DFT results

We ran DFT-PBEsol on Ga2AlB2N5 [R3m] and found that its lowest zone-centre optic mode frequency (negative when imaginary) is 98.32 1/cm, its relative permittivity ε_r (electronic contribution, averaged over directions) is 5.309, its polarization-averaged long-wavelength refractive index is 2.304 and its birefringence Δn (n_e − n_o) is -0.002.
We ran DFT (LDA) on Al7NP6 [I-4m2] and found that its cell volume per atom is 18 Å3/atom.